crystal & system & method & remark & change in adsorption energy from the clean surface (positive if weaker) [eV] \\
\hline
Co(Me-amd)2 adsorbed on Si-terminated CoSi2(111) precovered with 6.1 Co per nm² & 1.49 nm² cell, Me-amd: N,N'-dimethylacetamidinate & r²SCAN+rVV10//rev-vdW-DF2 & the same calculation in rev-vdW-DF2 missed its lab check on clean surfaces; may include the slab's own magnetism; may be bound too weakly, as this method favours another spin; it binds differently on the clean surface & 0.16 \\
(CH$_{3}$)$_{3}$CNH$_{2}$ on the (111) surface of iridium precovered with 7.8 NH species per nm² & cell cross-section 1.03 nm^2 & optB88-vdW//rev-vdW-DF2 & the same calculation in rev-vdW-DF2 missed its lab check on clean surfaces; the layer has a lower arrangement that the search missed; it binds differently on the clean surface & 0.87 \\
Si2Cl6 adsorbed on Si-terminated Mo3Si(110) precovered with 3.0 PF3 per nm² & 1.35 nm² cell & rev-vdW-DF2 & this method missed its lab check on clean surfaces; it binds differently on the clean surface & 0.07 \\
SiHCl$_{3}$/RhSi(011) (MnP-type, b < a < c setting, Si-terminated) with 7.6 Cl/nm² preadsorbed & cell cross-section 1.58 nm^2 & optB88-vdW//rev-vdW-DF2 & the same calculation in rev-vdW-DF2 missed its lab check on clean surfaces; it binds differently on the clean surface & 0.12 \\
SiH$_{3}$Cl on Ni/Si-terminated NiSi(111) at an initial Ni adatom coverage of 7.8 × 10¹⁴ cm⁻² & cell cross-section 1.16 nm^2 & r²SCAN+rVV10//rev-vdW-DF2 & the same calculation in rev-vdW-DF2 missed its lab check on clean surfaces; an adsorbed state may be short-lived; it may split as it lands; it binds differently on the clean surface & -1.54 \\
Pt(CH3)3Cp adsorbed on Si-terminated PtSi(011) (axes b < a < c) precovered with 3.8 CH3 per nm² & 1.58 nm² cell & r²SCAN+rVV10//rev-vdW-DF2 & the same calculation in rev-vdW-DF2 missed its lab check on clean surfaces; it binds differently on the clean surface & -0.87 \\
SiH$_{3}$N(CH$_{3}$)$_{2}$ on Co/Si-terminated CoSi(100) with 8.5 preadsorbed Cl atoms/nm² & cell cross-section 1.17 nm^2 & rev-vdW-DF2 & this method missed its lab check on clean surfaces; the surface itself rearranges; an adsorbed state may be short-lived; it may split as it lands; it binds differently on the clean surface & 1.63 \\
Ni(CO)$_{4}$ adsorbed on the (110) face of NiAl terminated by both aluminum and nickel and already bearing 22.4 nickel adatoms per square nanometer & cell cross-section 0.94 nm^2 & rev-vdW-DF2 & this method missed its lab check on clean surfaces; the surface itself rearranges; an adsorbed state may be short-lived; it may split as it lands & -1.02 \\